First-principles data

cubic GaAs, beryllium substitutional on gallium paired with an oxygen substitutional on arsenic, charge -1, spin 1/2, about Cs symmetry, nucleus: As with 4 Ga at 2.44 to 2.46 Å, 2.46 Å from the atom with the most spin; PBEsol on HSE06 geometries (remark: this charge is never the stable one); quadrupole coupling eQVzz/h of ⁷⁵As 23.0 MHz; net spin on the atom (in its Voronoi cell) 0.055 electrons